DFT results

r²SCAN gives an O atom (bonded to 1 In, 1 Ga and 1 Zn; 2.87 Å from the defect) at an O vacancy (charge +2; the missing O was bonded to 2 In, 1 Ga and 1 Zn; nearest metals Zn at 1.9 Å, Ga at 2.0 Å, In at 2.3 Å, In at 3.1 Å and In at 3.6 Å) in InGaZnO₄ in a low-density amorphous state at 5.24 g/cm³ (remark: such values missed their lab check; a learned potential made the glass; includes a lasting rearrangement of the glass) a C_Q(¹⁷O) of 4.69 MHz and an electric field gradient asymmetry parameter of 0.60.